Simulation summary

1. dried a-SiO2 slab with a free OH coverage of 1.4 nm⁻² and strained Si exposed at the surface, C atom (in C3H7Cl2Si; bonded to 3 H and C) of reacted Si(nPr)Cl3 (split into C3H7Cl2Si (on O) and Cl (on Si)), coverage 0.69 per nm²: HSE06 ΔSCF on r²SCAN+rVV10 geometries (remark: its lab check passed, but had no case like this; one small patch, and a learned potential made the glass; the surface is metastable, as it has a lower form; other products may be lower) C 1s core-level binding energy (CLBE, from the surface's pre-adsorption vacuum level, aligned to one measured peak) 290.46 eV
2. Ru(0001), with a quarter layer of O in hcp hollows (2×2), C atom (bonded to H, O and 2 C) of intact adsorbed iPrOH, coverage 0.99 per nm²: PBEsol ΔSCF on r²SCAN+rVV10 geometries C 1s BE (vs. E_F, one-point calibration to experiment) 286.38 eV